formula & space group & functional & mean free path of electrons at 300 K [nm] \\
\hline
LiBaAuSnAs & P4/nmm & phonons alone in PBEsol, at 300 K & 7.4 \\